Calculated properties

- Cu7Al (Fm-3m, No. 225), neutral Cu vacancy defect, site 4a at 0 0 0, Cu-rich: DFT (r2SCAN) E_f 1.03 eV